First-principles data

ordered ZrI2.5Br0.5 (Amm2) by HSE06+D3(BJ) => enthalpy of formation -1.5 eV per atom
Bi2STe2 (Cm) by r2SCAN+D3(BJ) => enthalpy of formation -0.2 eV per atom
Fe4Co3Pd (I4/mmm) by RPA@PBEsol (remark: doubtful: it includes the strain energy of another functional's geometry) => enthalpy of formation 0.0 eV per atom
MgSn (Pm-3m) by MACE-MPA-0 (machine-learned potential) => enthalpy of formation -0.1 eV per atom
C4H24Cl2N8NiO8Se4 (P-1) by DFT-HSE06 (remark: doubtful: it includes the strain energy of another functional's geometry) => enthalpy of formation -0.2 eV per atom
Ca2Pd2GaSn3 (Cm) by DFT-r2SCAN => enthalpy of formation -0.7 eV per atom
InAl2P2Sb (Imm2) by DFT-HSE06 => enthalpy of formation -0.4 eV per atom
MgCrSi4O10 (P4/ncc) by DFT-PBEsol => enthalpy of formation -2.6 eV per atom